formula, space group, theory, result
Al5CuTa2, "P4/mmm, No. 123", PET-OMAD-S (machine-learned potential), C44 88.11 GPa; ν_VRH 0.240; polycrystalline longitudinal sound velocity 5.522 km s⁻¹; transverse wave speed c_T in a polycrystalline solid 3.228 km s⁻¹; θ_D from elastic constants 428.9 K
BaSr2HfSn2O9, P3m1, GW (G0W0 from r²SCAN), calculated minimum vertical band gap 5.307 eV
AlAsGa2InN3, "Pm, No. 6", BLYP, density of states N(E) averaged over approximately E_F ± 0.2 eV 0.073 states/eV per atom
AgAsIn2Se2, "I-4m2, No. 119", optB88-vdW, Hill shear modulus 13.38 GPa; VRH Young's modulus 36.56 GPa; C11 71.38 GPa; C12 26.26 GPa; C13 39.14 GPa; C33 58.05 GPa